rev-vdW-DF2 predicts that a lone oxygen adatom on otherwise adsorbate-free β-Mo2N(001) (remark: the same calculation in r2SCAN+rVV10 missed its lab check on barriers) has a ΔE_hop, easy direction of 0.388 eV and a hopping diffusion barrier along the second easiest direction of 0.519 eV.
RPBE//rev-vdW-DF2 gives the dissociation of adsorbed SiHCl2 into adsorbed SiCl2 and H on Rh(100) (remark: not checked against measurements) an energy change of the surface reaction, each species adsorbed on its own of -0.86 eV.
rev-vdW-DF2 predicts that an ordered monolayer of the phosphonic acid C6H7O3P (R-PO(OH)2 → RPO3H* + ½ H2, R = phenyl) on clean Nb(110) single-crystal surface (5.21 molecules per nm², 2 per cell) (remark: not checked against measurements; a packing that reacted further is lower, so the layer may not last) has an average reaction energy per adsorbate (uncoated surface and gas as reference, negative = favourable) of -2.81 eV and a reaction energy per unit area relative to the uncoated surface and gas-phase molecules (negative = favorable) of -14.6 eV/nm².
r2SCAN+rVV10 predicts that parallel bilayer CaI2 with AbC BcA stacking (sites lettered from the bottom, anions in capitals) (remark: not checked against measurements) has a ΔE_stack vs. AbC AbC of 3.21 meV per unit cell.